formula & space group & system & method & remark & mean electron effective mass [electron masses] \\
\hline
Ba$_2$LaSbO$_6$ & No. 148 & biaxial ε$_∥$ = -1%, (0001) plane & GGA-PBE & - & 0.65 \\
CuInCl$_4$ & No. 10 & - & PBE+D3(BJ) & - & 0.56 \\
LiMn2N2F2 & Cm & +1% biaxial strain in the (001) plane & PBE+U & not the ground state; doubtful & 0.92 \\
yttrium chloride (YCl$_3$) & No. 148 & external pressure of 1 GPa & optB88-vdW & - & 1.53 \\
Al$_6$Sb$_5$As & No. 6 & - & RPBE & - & 0.15 \\
tungsten sulfoselenide (WSeS) & No. 164 & - & vdW-DF-C09 & - & 0.44 \\
InGaO3 & Cm & +2% uniaxial strain along [010], other dimensions held & GGA-PBEsol & - & 0.17 \\
In$_5$GaP$_6$ & No. 156 & - & PBE+D3 & - & 0.05 \\
ordered Mg$_{0.5}$Zn$_{0.5}$Cl$_2$ & No. 115 & +2% uniaxial deformation along [110], cell otherwise fixed & DFT-LDA & - & 0.41 \\
ordered ZnSi$_{0.25}$Ge$_{0.75}$N$_2$ & No. 1 & -2.4% uniaxial deformation along [010] & r2SCAN meta-GGA & - & 0.24 \\
Cd2SSe & P-4m2 & -2.4% biaxial strain in the (001) plane & GGA-PBE & - & 0.08 \\
B$_6$N$_5$As & No. 155 & external pressure of 4.5 GPa & DFT-LDA & - & 0.62 \\